## bare Ru(0001) surface, Cl atom (bonded to 3 Ru of the surface; one of 2 alike) of reacted WCl6 (split into Cl4W (on Ru) and 2 × Cl (on Ru)), surface coverage 0.99 nm⁻²
r2SCAN+rVV10 results
remark: other products may be lower
minimum Cl–Ru bond distance to the substrate: 2.44 Å
d_max(Cl–Ru_surf): 2.50 Å
height z (z = 0 at the top heavy atom of the adsorbate-free surface): 1.9 Å